First-principles data

Calculations on Li2LaTa2O7 (No. 139) (element: Ta) with r2SCAN, with a core hole yield a mean Ta 4f7/2 binding energy with a core hole of 25.12 eV and a range of the Ta 4f7/2 binding energies over the sites of 0.00 eV.